DFT-HSE06 run on A-La₂O₃, Sn incorporated on the La sublattice, charge 0, spin 1/2, about C3v symmetry, nucleus: La with 7 O at 2.35 to 2.78 Å, 6.43 Å from the atom with the most spin (remark: this charge is never the stable one; the isotropic part lacks core polarization) finished: isotropic ¹³⁹La hyperfine coupling a = 8.27 MHz, axial ¹³⁹La hyperfine coupling b (A∥ = a + 2b) = 0.26 MHz